DFT results

According to LDA on r2SCAN+rVV10 geometries, a free-standing (010) slab of polar orthorhombic (Pca21) Hf0.5Zr0.5O2 with 6 cation layers (+1.5% in-plane biaxial strain, no adsorbates, polar axis along [001], Hf and Zr on alternating planes) (remark: not checked against measurements; it may have no barrier to the lower form; only metastable) has a surface energy (mean of both faces, relative to the equally strained crystal) of 1.93 J/m², an energy relative to the bulk monoclinic (P21/c) phase without strain of 633.3 meV per cation and a magnitude of the difference between its faces' vacuum levels of 0.00 eV.

According to one-shot HSE06 on r2SCAN+rVV10 orbitals and geometries, an unsupported (01-12) slab of corundum-type α-Ga2O3 (space group R-3c) containing 10 cation layers (bare slab, Miller indices for a 5.0 × 5.0 × 13.4 Å cell) (remark: not checked against measurements) has a surface energy (mean of both faces) of 1.39 J/m², an energy relative to the bulk β (C2/m) phase of 303.6 meV per cation and an energy of the crystal that it was cut from relative to the bulk β (C2/m) phase of 72.4 meV per cation.

According to rev-vdW-DF2, a (102) slab of Rh2Si in No. 62 (outer planes as cut: Rh/Rh/Rh/Rh at depths of 0.0/0.1/0.3/0.7 Å, axes: 5.5 × 3.9 × 7.4 Å) (remark: not checked against measurements) has a surface energy (at mid-range chemical potentials) of 2.58 J/m², a surface energy (Si-poor limit) of 2.51 J/m² and a surface energy (Si-rich limit) of 2.66 J/m².

According to r2SCAN+rVV10, an unsupported monoclinic θ-Al2O3(100) film (C2/m, 6 cation layers) (indexed using lattice parameters 11.8, 2.9 and 5.6 Å, 2×1 simulation cell, 2 H2O per 33 Å² added to each of the two surfaces) (remark: this method missed its lab check) has a surface energy (mean of both faces, relative to the crystal and free H2O at 0 K) of 0.13 J/m² and an energy change from the bare film (per H2O taken up, negative if favorable) of -0.885 eV.

At the one-shot HSE06 on r2SCAN+rVV10 orbitals and geometries level, a free-standing (110) slab of polar orthorhombic (Pca21) ZrO2 with 8 cation layers (clean (2×1) slab, [001] polar axis) (remark: not checked against measurements) shows a surface energy (mean of both faces) of 1.53 J/m², an energy relative to the bulk monoclinic (P21/c) phase of 506.4 meV per cation and an energy of the crystal that it was cut from relative to the bulk monoclinic (P21/c) phase of 62.4 meV per cation.

At the rev-vdW-DF2 level, a (111) slab of Ni2Si in No. 62 (outer planes as cut: Si/Si/Ni/Ni at depths of 0.0/0.2/0.8/0.9 Å, axes: 5.0 × 3.7 × 7.0 Å) (remark: not checked against measurements) shows a surface energy (at mid-range chemical potentials) of 2.29 J/m², a surface energy (Si-poor limit) of 2.36 J/m² and a surface energy (Si-rich limit) of 2.22 J/m².

According to rev-vdW-DF2, a (111) slab of ZrSi2 in No. 63 (outer planes as cut: Si/Zr/Zr/Si at depths of 0.0/0.1/0.9/1.0 Å, axes: 3.7 × 14.8 × 3.7 Å) (remark: not checked against measurements) has a surface energy (at mid-range chemical potentials) of 1.89 J/m², a surface energy (Si-poor limit) of 1.87 J/m² and a surface energy (Si-rich limit) of 1.91 J/m².

At the LDA on r2SCAN+rVV10 geometries level, an isolated slab with 5 metal-atom layers built from bulk P42/nmc HfO2 in the (101) orientation (4 O replaced with 4 NH per face per 45 Å² surface unit cell, indices based on a 3.6 × 3.6 × 5.2 Å unit cell) (remark: not checked against measurements; it may have no barrier to the lower form; only metastable) shows a surface energy (mean of both faces, relative to the crystal and free NH3 and H2O at 0 K) of 2.97 J/m², an energy relative to the bulk monoclinic (P21/c) phase and free NH3 and H2O at 0 K of 943.5 meV per cation and an energy change from the bare film (per O replaced by NH, taking up NH3 and giving off H2O, negative if favorable) of 1.042 eV.

At the rev-vdW-DF2 level, a (210) slab of PdAl in No. 198 (outer planes as cut: Al/Pd/AlPd/AlPd at depths of 0.0/0.1/0.3/1.8 Å) (remark: not checked against measurements) shows a surface energy of 2.32 J/m².

According to r2SCAN on r2SCAN+rVV10 geometries, a free-standing (01-11) film of 6 cation layers cut from hexagonal (P-3m1) La2O3 (indexed on a 3.9 × 3.9 × 6.1 Å cell, 2×1 cell, with 3 H2O taken up on each face per 55 Å² cell) (remark: the same calculation in r2SCAN+rVV10 missed its lab check) has a surface energy (mean of both faces, relative to the crystal and free H2O at 0 K) of -0.40 J/m² and an energy change from the bare film (per H2O taken up, negative if favorable) of -1.311 eV.

According to one-shot HSE06 on r2SCAN+rVV10 orbitals and geometries, a freestanding (110)-oriented rutile SnO2 (P42/mnm) film 4 cation layers thick (double-sided adsorption, 2 HCl per side per (2×1) cell of 43 Å²) (remark: not checked against measurements) has a surface energy (mean of both faces, relative to the crystal and free HCl at 0 K) of -0.23 J/m², an energy relative to the bulk rutile (P42/mnm) phase and free HCl at 0 K of -75.6 meV per cation and an energy change from the bare film (per HCl taken up, negative if favorable) of -1.933 eV.

According to LDA on rescaled PBEsol geometries, the (7 7 -2) face of Ta in No. 229 (stepped surface with (110) terraces, unreconstructed) (remark: not checked against measurements) has a surface energy of 2.87 J/m².

At the PBEsol on r2SCAN+rVV10 geometries level, a freestanding (101)-oriented rutile TiO2 (P42/mnm) film 6 cation layers thick (2×1 cell, with 1 × (O replaced by 2 F) on each face per 50 Å² cell) (remark: not checked against measurements) shows a surface energy (mean of both faces, relative to the crystal and free HF and H2O at 0 K) of 0.52 J/m², an energy change from the bare film (per O replaced by 2 F, taking up HF and giving off H2O, negative if favorable) of -1.907 eV and a magnitude of the difference between its faces' vacuum levels of 0.01 eV.

At the r2SCAN+rVV10 level, a (11-20)-cut slab of B4 (wurtzite, P63mc) ZnO with 10 cationic layers and vacuum on both sides (with 1 × (3 O → 2 N) substitution on each surface per 29 Å² cell) (remark: not checked against measurements) shows a surface energy (mean of both faces, relative to the crystal and free NH3 and H2O at 0 K) of 3.97 J/m², an energy relative to the bulk wurtzite (P63mc) phase and free NH3 and H2O at 0 K of 721.5 meV per cation, an energy change from the bare film (per 3 O replaced by 2 N, taking up NH3 and giving off H2O, negative if favorable) of 4.764 eV, a magnitude of the difference between its faces' vacuum levels of 0.01 eV and a change in ionisation energy from the bare film (from the bulk band edge, mean of both faces) of -0.80 eV.